Computed values

Task: estimate the HSE06 result for MgB2GeO6 (space group R-3).
Answer: a-axis lattice constant 4.569 Å, cell length c 14.42 Å, density 4.099 g/cc, mean distance to the closest neighbouring atom 1.501 Å, smallest first-neighbour distance of oxygen 1.375 Å and longest O–X distance (X = first-shell neighbor) 1.375 Å

Q: What does r²SCAN give for Cs2Au2SeS5 (space group C2)?
A: The volume per atom is 30.5 Å³/atom.